formula & symmetry & method & result \\
\hline
InAlN2 & P3m1 & DFT (r2SCAN) & elastic stiffness coefficient c33 329.6 GPa; elastic stiffness coefficient c44 62.85 GPa \\
ScLuBiAlO6 & R3 & DFT (r2SCAN) & elastic stiffness coefficient c33 209.2 GPa; elastic stiffness coefficient c44 72.67 GPa; Hill-averaged Poisson ratio 0.303; polycrystalline longitudinal sound velocity 5.896 km s⁻¹; transverse acoustic velocity vT in polycrystalline form 3.132 km s⁻¹; elastic-constant Debye temperature TD 453.3 K \\